Calculated properties

Formula & System & Theory & Remark & Result \\
\hline
a-In-Ga-O (cation ratio In:Ga = 2:1) & O atom (bonded to 3 In and 1 Ga at 1.92 to 2.43 Å), non-defective cell, melt-quench realization 4 & r2SCAN with semicore states & such values missed their lab check; a learned potential made the glass & oxygen-17 quadrupolar coupling C_Q 2.08 MHz \\
F-substituted a-HfO2 that started with 6.7 OH per nm², with 6.7 F per nm² replacing OH & recoil ejection of HfF from the surface, E_recoil = 16.91 eV applied to HfF as a whole, directed along the outward surface normal, 2 Hf-O and 3 Hf-F surface bonds, Hf 1.90 Å below the topmost atom, 1.19 nm² cell, 0 K, single trajectory & r2SCAN molecular dynamics & a learned potential made the glass & potential energy change at 173.86 fs 12.09 eV; potential energy change at 222.71 fs 12.31 eV \\